LaCuP2 (lanthanum copper phosphide) (P4/nmm)
functional: r²SCAN+rVV10
spin polarisation of the current, negative for the minority spin: 0.0 %
root-mean-square Fermi velocity: 9.43 10⁵ m/s
lowest plasma frequency of any direction: 0.98 eV
resistivity times mean free path: 20.6 10⁻¹⁶ Ω m²
resistivity times mean free path, along the best axis: 13.9 10⁻¹⁶ Ω m²
resistivity times mean free path, along the worst axis: 420.9 10⁻¹⁶ Ω m²

D023 HfAl3 (I4/mmm)
functional: r²SCAN+rVV10
spin polarisation of the current, negative for the minority spin: 0.0 %
root-mean-square Fermi velocity: 7.32 10⁵ m/s
lowest plasma frequency of any direction: 3.68 eV
resistivity times mean free path: 17.8 10⁻¹⁶ Ω m²
resistivity times mean free path, along the best axis: 14.9 10⁻¹⁶ Ω m²
resistivity times mean free path, along the worst axis: 28.8 10⁻¹⁶ Ω m²

TlZrN2 (thallium zirconium nitride) (P63/mmc)
functional: DFT (r2SCAN)
spin polarisation of the current, negative for the minority spin: 0.0 %

Hf2InC MAX phase
functional: DFT (r2SCAN)
spin polarisation of the current, negative for the minority spin: 0.0 %
lowest plasma frequency of any direction: 2.07 eV
highest plasma frequency of any direction: 4.94 eV
resistivity times mean free path: 20.3 10⁻¹⁶ Ω m²
resistivity times mean free path, along the best axis: 15.1 10⁻¹⁶ Ω m²
resistivity times mean free path, along the worst axis: 67.7 10⁻¹⁶ Ω m²

NaMnZnGe2 (P4/nmm)
functional: DFT (r2SCAN)
spin polarisation of the current, negative for the minority spin: 0.0 %
lowest plasma frequency of any direction: 1.39 eV
highest plasma frequency of any direction: 5.38 eV
resistivity times mean free path: 17.8 10⁻¹⁶ Ω m²
resistivity times mean free path, along the best axis: 12.3 10⁻¹⁶ Ω m²
resistivity times mean free path, along the worst axis: 154.2 10⁻¹⁶ Ω m²

Sr2PtGaGe2 (strontium platinum gallium germanide) (P-6m2)
functional: DFT-PBEsol
spin polarisation of the current, negative for the minority spin: 0.0 %
difference between the highest and the lowest plasma frequency: 3.45 eV

K3Pd2As4 (Amm2)
functional: r²SCAN+rVV10
spin polarisation of the current, negative for the minority spin: 0.0 %
root-mean-square Fermi velocity: 2.71 10⁵ m/s
lowest plasma frequency of any direction: 0.73 eV
resistivity times mean free path: 47.5 10⁻¹⁶ Ω m²
resistivity times mean free path, along the best axis: 24.8 10⁻¹⁶ Ω m²
resistivity times mean free path, along the worst axis: 131.4 10⁻¹⁶ Ω m²

CoGa3 (P42/mnm)
functional: DFT (r2SCAN)
spin polarisation of the current, negative for the minority spin: 0.0 %
lowest plasma frequency of any direction: 2.50 eV
highest plasma frequency of any direction: 2.60 eV
resistivity times mean free path: 34.4 10⁻¹⁶ Ω m²
resistivity times mean free path, along the best axis: 31.2 10⁻¹⁶ Ω m²
resistivity times mean free path, along the worst axis: 36.3 10⁻¹⁶ Ω m²

Ba3Sr2Ge3 (Ima2)
functional: DFT (r2SCAN)
spin polarisation of the current, negative for the minority spin: 0.0 %
lowest plasma frequency of any direction: 0.76 eV
highest plasma frequency of any direction: 1.81 eV
resistivity times mean free path: 67.8 10⁻¹⁶ Ω m²
resistivity times mean free path, along the best axis: 49.6 10⁻¹⁶ Ω m²
resistivity times mean free path, along the worst axis: 213.0 10⁻¹⁶ Ω m²

Ti2Mo3Si3 (I4/m)
functional: r²SCAN+rVV10
spin polarisation of the current, negative for the minority spin: 0.0 %
Fermi velocity: 2.35 10⁵ m/s
lowest plasma frequency of any direction: 2.47 eV
resistivity times mean free path: 19.2 10⁻¹⁶ Ω m²
resistivity times mean free path, along the best axis: 16.2 10⁻¹⁶ Ω m²
resistivity times mean free path, along the worst axis: 21.2 10⁻¹⁶ Ω m²

BaRhH (barium rhodium hydride) (P4/mmm)
functional: r²SCAN+rVV10
spin polarisation of the current, negative for the minority spin: 0.0 %
root-mean-square Fermi velocity: 4.13 10⁵ m/s
lowest plasma frequency of any direction: 0.74 eV
resistivity times mean free path: 157.8 10⁻¹⁶ Ω m²
resistivity times mean free path, along the best axis: 124.2 10⁻¹⁶ Ω m²
resistivity times mean free path, along the worst axis: 343.5 10⁻¹⁶ Ω m²

intermetallic Ni2CuAl (Fm-3m)
functional: DFT (r2SCAN)
spin polarisation of the current, negative for the minority spin: 32 %
lowest plasma frequency of any direction: 6.38 eV
highest plasma frequency of any direction: 6.38 eV
mean product of resistivity and mean free path: 8.0 10⁻¹⁶ Ω m²
resistivity times mean free path, along the best axis: 8.0 10⁻¹⁶ Ω m²
resistivity times mean free path, along the worst axis: 8.0 10⁻¹⁶ Ω m²

Nb5Ge2B (I4/mcm)
functional: DFT (r2SCAN)
spin polarisation of the current, negative for the minority spin: 0.0 %
lowest plasma frequency of any direction: 2.91 eV
highest plasma frequency of any direction: 4.09 eV
resistivity times mean free path: 18.0 10⁻¹⁶ Ω m²
resistivity times mean free path, along the best axis: 14.0 10⁻¹⁶ Ω m²
resistivity times mean free path, along the worst axis: 21.1 10⁻¹⁶ Ω m²

O3-NaTiO2 (R-3m)
functional: DFT (r2SCAN)
spin polarisation of the current, negative for the minority spin: 0.0 %
lowest plasma frequency of any direction: 0.04 eV
highest plasma frequency of any direction: 2.87 eV
resistivity times mean free path: 26.3 10⁻¹⁶ Ω m²
resistivity times mean free path, along the best axis: 17.5 10⁻¹⁶ Ω m²
root-mean-square Fermi velocity: 2.75 10⁵ m/s

NaNb3O4 (sodium niobium oxide) (P-4m2)
functional: DFT (r2SCAN)
spin polarisation of the current, negative for the minority spin: 0.0 %
lowest plasma frequency of any direction: 0.79 eV
highest plasma frequency of any direction: 3.08 eV
resistivity times mean free path: 21.0 10⁻¹⁶ Ω m²
resistivity times mean free path, along the best axis: 14.6 10⁻¹⁶ Ω m²
resistivity times mean free path, along the worst axis: 166.1 10⁻¹⁶ Ω m²

PdNb2Se5 (palladium niobium selenide) (C2/m)
functional: r²SCAN+rVV10
spin polarisation of the current, negative for the minority spin: 0.0 %
root-mean-square Fermi velocity: 1.62 10⁵ m/s
lowest plasma frequency of any direction: 0.93 eV
resistivity times mean free path: 86.2 10⁻¹⁶ Ω m²
resistivity times mean free path, along the best axis: 75.6 10⁻¹⁶ Ω m²
resistivity times mean free path, along the worst axis: 102.4 10⁻¹⁶ Ω m²

Zr2AsTe (P63/mmc)
functional: DFT (r2SCAN)
spin polarisation of the current, negative for the minority spin: 0.0 %

Ti6Si2B (P-62m)
functional: DFT (r2SCAN)
spin polarisation of the current, negative for the minority spin: 0.0 %

Cs2Nb3Sn5I (cesium niobium tin iodide) (P-6m2)
functional: DFT (r2SCAN)
spin polarisation of the current, negative for the minority spin: 4 %
lowest plasma frequency of any direction: 0.09 eV
highest plasma frequency of any direction: 3.91 eV
resistivity times mean free path: 31.7 10⁻¹⁶ Ω m²
resistivity times mean free path, along the best axis: 21.2 10⁻¹⁶ Ω m²
root-mean-square Fermi velocity: 6.25 10⁵ m/s

RaMo3Se3 (P63/m)
functional: r²SCAN+rVV10
spin polarisation of the current, negative for the minority spin: 0.0 %
root-mean-square Fermi velocity: 3.92 10⁵ m/s
lowest plasma frequency of any direction: 0.64 eV
resistivity times mean free path: 38.7 10⁻¹⁶ Ω m²
resistivity times mean free path, along the best axis: 15.1 10⁻¹⁶ Ω m²
resistivity times mean free path, along the worst axis: 178.1 10⁻¹⁶ Ω m²

Ba5CdSb2 (barium cadmium antimonide) (I4/mcm)
functional: r²SCAN+rVV10
spin polarisation of the current, negative for the minority spin: 23 %
root-mean-square Fermi velocity: 2.66 10⁵ m/s
lowest plasma frequency of any direction: 1.10 eV
resistivity times mean free path: 76.1 10⁻¹⁶ Ω m²
resistivity times mean free path, along the best axis: 49.0 10⁻¹⁶ Ω m²
resistivity times mean free path, along the worst axis: 105.3 10⁻¹⁶ Ω m²

intermetallic Li2IrPt (P-6m2)
functional: r²SCAN+rVV10
spin polarisation of the current, negative for the minority spin: 0.0 %
root-mean-square Fermi velocity: 7.15 10⁵ m/s
lowest plasma frequency of any direction: 0.87 eV
resistivity times mean free path: 8.9 10⁻¹⁶ Ω m²
resistivity times mean free path, along the best axis: 6.0 10⁻¹⁶ Ω m²
resistivity times mean free path, along the worst axis: 243.3 10⁻¹⁶ Ω m²

Zr3AsTe3 (P63/m)
functional: r²SCAN+rVV10
spin polarisation of the current, negative for the minority spin: 0.0 %
root-mean-square Fermi velocity: 2.89 10⁵ m/s
lowest plasma frequency of any direction: 1.46 eV
resistivity times mean free path: 40.3 10⁻¹⁶ Ω m²
resistivity times mean free path, along the best axis: 21.0 10⁻¹⁶ Ω m²
resistivity times mean free path, along the worst axis: 74.5 10⁻¹⁶ Ω m²

BaAg2CuTe3 (barium silver copper telluride) (P4/nmm)
functional: DFT (r2SCAN)
spin polarisation of the current, negative for the minority spin: 0.0 %
highest plasma frequency of any direction: 4.40 eV
resistivity times mean free path: 49.8 10⁻¹⁶ Ω m²
resistivity times mean free path, along the best axis: 33.2 10⁻¹⁶ Ω m²
Fermi velocity: 12.84 10⁵ m/s